Simulation summary

We ran r2SCAN+rVV10 on triclinic C14H11GdN2O11 in P-1, No. 2 and found that its average partial charge on nitrogen by Bader partitioning is -1.31 e, its average partial charge on hydrogen by Bader partitioning is 0.45 e, its average partial charge on gadolinium by Bader partitioning is 2.28 e, its average partial charge on carbon by Bader partitioning is 0.66 e and its average partial charge on oxygen by Bader partitioning is -1.26 e.

We ran r2SCAN on hexagonal intermetallic Hf6AlBi2 in P-62m, No. 189 and found that its plasma frequency is 1.56 eV, its root-mean-square Fermi velocity is 3.50 ×10⁵ m/s, its interconnect figure of merit ρλ is 72.6 ×10⁻¹⁶ Ω m², its ħω_p,min is 0.93 eV, its highest plasma frequency ωp in any direction is 2.36 eV and its ρλ along the most favorable axis is 31.2 ×10⁻¹⁶ Ω m².

When monoclinic CaY2Te4 (calcium yttrium telluride) in P2/m, No. 10 is calculated with r2SCAN+rVV10, the hole band mass in a direction inclined at 6° to [100] is 0.42 m0, the effective hole mass parallel to b is 0.50 m0 and the hole effective mass at 6 degrees from the direction perpendicular to the ab plane is 0.91 m0.

We ran r2SCAN on LaPd2As2 in P4/nmm and found that its enthalpy of formation is -1.01 eV/atom.

When tetragonal Fr2TaSCl5 in I4mm, No. 107 is calculated with r2SCAN+rVV10, the enthalpy of formation is -1.94 eV/atom.

When MgIn8Sn2 in C2/m is calculated with r2SCAN, the In 5s projected DOS at the Fermi level (states/eV per In atom) is 0.090, the In 5p projected DOS at the Fermi level (states/eV per In atom) is 0.29, the Sn 5s projected DOS at the Fermi level (states/eV per Sn atom) is 0.070 and the Sn 5p projected DOS at the Fermi level (states/eV per Sn atom) is 0.35.

When tetragonal CdZnTe2 (cadmium zinc telluride) in I-42d, No. 122 is calculated with GW (G₀W₀@r2SCAN), the calculated minimum vertical gap between the valence and conduction bands is 2.08 eV, the Z factor at the valence band edge is 0.78, the QP weight at the CBM is 0.80, the calculated SOC-corrected band gap is 1.83 eV and the calculated spin-orbit-corrected direct band-gap energy is 1.83 eV.

We ran r2SCAN on Ni9Sn2S2 in I-4m2 and found that its DOS(EF) is 0.53 per eV per atom.

When orthorhombic Tb3WB7 (terbium tungsten boride) in Cmcm, No. 63 is calculated with r2SCAN, the average partial charge on terbium by Bader partitioning is 1.51 e, the average partial charge on tungsten by Bader partitioning is 0.88 e and the average partial charge on boron by Bader partitioning is -0.77 e.

When monoclinic CrTaO4 (chromium tantalate) in C2/m, No. 12 is calculated with r2SCAN+U, the magnitude of e²qQ/h at the Ta site is 459 MHz and the position of the highest-frequency peak in the tantalum NQR spectrum is 97.3 MHz.

When Ag2InTe3 in Cc is calculated with r2SCAN+rVV10, the calculated SOC-corrected band gap is 0.00 eV.

When cubic intermetallic Pu3Pb in Pm-3m, No. 221 is calculated with r2SCAN, the mass density is 14 g/cc.

When YSc5Cu6 in Immm is calculated with r2SCAN, the zz component of the Y electric-field-gradient tensor in its principal axis system is -1.41 ×10²¹ V/m² and the EFG asymmetry parameter η at the Y site is 0.17.

When tetragonal BiInSn2Te4 (bismuth indium tin telluride) in I-4m2, No. 119 is calculated with r2SCAN+rVV10, the R at λ = 450 nm is 70 %, the R at λ = 550 nm is 68 %, the R at λ = 633 nm is 68 % and the R at λ = 650 nm is 68 %.

When monoclinic ScSe2 (scandium selenide) in C2/m, No. 12 is calculated with r2SCAN, the bulk elastic modulus is 44 GPa.

We ran r2SCAN on tetragonal CaRu2GeSi in I4mm, No. 107 and found that its occupation n_3p per Si atom is 2.8 and its Si 3p-band center vs. EF (occupied states) is -3.42 eV.

We ran r2SCAN on monoclinic Nb2O2F3 in C2/c, No. 15 and found that its average Bader volume of Nb is 10.8 Å³, its average Bader volume of O is 13.2 Å³ and its average Bader volume of F is 14.1 Å³.

We ran r2SCAN shifted to the HSE06 gap on monoclinic Ca3MoO6 (calcium molybdenum oxide) in P21/c, No. 14 and found that its lowest photon energy with direct absorption coefficient α_dir ≥ 1 μm⁻¹ is 4.04 eV, its calculated absorption onset relative to the band gap is 0.24 eV, its lowest photon energy with direct absorption coefficient α_dir ≥ 10 μm⁻¹ is 4.20 eV, its linear absorption coefficient (direct transitions, 589 nm) is 0.00 per μm and its ideal solar cell efficiency for a 0.5 μm thick absorber with direct absorption only is 0.0 %.

When Sc3Pd2Al4 in C2/m is calculated with r2SCAN, the elastic tensor component C46 is -7.7 GPa.

When orthorhombic Sr2ZrTe4 (strontium zirconium telluride) in Pbam, No. 55 is calculated with r2SCAN+rVV10, the average partial charge on strontium by Bader partitioning is 1.47 e, the average partial charge on zirconium by Bader partitioning is 1.88 e and the average partial charge on tellurium by Bader partitioning is -1.21 e.

When tetragonal intermetallic Sc3Ru2Ag in P4/mmm, No. 123 is calculated with r2SCAN, the zz component of the Ru electric-field-gradient tensor in its principal axis system is 4.00 ×10²¹ V/m², the EFG asymmetry parameter η at the Ru site is 0.00, the magnitude of e²qQ/h at the Ru site is 44.5 MHz, the position of the highest-frequency peak in the ruthenium NQR spectrum is 13.3 MHz, the zz component of the Ag electric-field-gradient tensor in its principal axis system is -7.29 ×10²¹ V/m² and the EFG asymmetry parameter η at the Ag site is 0.00.

When TiCuIn in Cmcm is calculated with r2SCAN, the enthalpy of formation is -0.17 eV/atom.

We ran r2SCAN on SrIr4In2Ge4 in I-42m and found that its average electron effective mass is 0.94 m0.

We ran r2SCAN+rVV10 on monoclinic ReBr4 (rhenium tetrabromide) in C2/m, No. 12 and found that its effective mass of electrons along the crystallographic b axis is 2.6 m0, its electron effective mass at 13° from the c axis is 3.2 m0 and its me* at 13° from the (100) plane normal is 4.3 m0.

When the 119Sn Mössbauer spectrum of Ti3Rh2Sn3 in P-62m is calculated with r2SCAN, the chemical isomer shift of tin relative to SnO2 or CaSnO3 is 1.77 mm/s, the Mössbauer quadrupole splitting of tin is 1.14 mm/s, the zz component of the Sn electric-field-gradient tensor in its principal axis system is -13.5 ×10²¹ V/m² and the EFG asymmetry parameter η at the Sn site is 0.31.

When Y3MgIn3Te8 in R-3m is calculated with r2SCAN+rVV10, the ρλ along the worst axis is 44.6 ×10⁻¹⁶ Ω m².

When monoclinic GdCl4 (gadolinium chloride) in C2/m, No. 12 is calculated with r2SCAN+rVV10, the hole band mass in a direction inclined at 3° to [100] is 5.0 m0 and the effective hole mass parallel to b is 38 m0.

When NaSCN·2H2O in C2/c is calculated with r2SCAN+rVV10, the occupation n_2p per C atom is 2.1, the VBM-referenced center of mass of the occupied C 2p partial DOS is -3.78 eV, the occupation n_2p per O atom is 5.0, the VBM-referenced center of mass of the occupied O 2p partial DOS is -4.45 eV, the occupation n_2p per N atom is 3.7 and the VBM-referenced center of mass of the occupied N 2p partial DOS is -3.04 eV.

We ran r2SCAN+rVV10 on CsKPtS2 in Imm2 and found that its effective mass of electrons along the crystallographic a axis is 0.51 m0, its effective mass of electrons along the crystallographic b axis is 1.2 m0 and its c-axis electron effective mass is 7.6 m0.

When monoclinic intermetallic Sr3Mg2Au4 in C2/m, No. 12 is calculated with r2SCAN, the Mg–Au nearest-neighbor distance is 2.74 angstrom and the Sr–Au nearest-neighbor distance is 3.16 angstrom.

We ran r2SCAN+rVV10 on orthorhombic CsCoNpSe3 (cesium cobalt neptunium selenide) in Cmcm, No. 63 and found that its mean atomic volume is 29.1 A^3/atom.

When trigonal HgVSbCl6 in P312, No. 149 is calculated with r2SCAN+U+rVV10, the electron density-of-states effective mass is 6.5 m0, the conduction-band effective DOS at 300 K is 4.2e+20 cm⁻³, the energy of the next same-spin conduction band above the lowest conduction band is 1.61 eV, the energy of the opposite-spin conduction band minimum above the CBM is 1.46 eV, the valence-band hole effective mass is 3.4 m0 and the m*_DOS,h is 3.9 m0.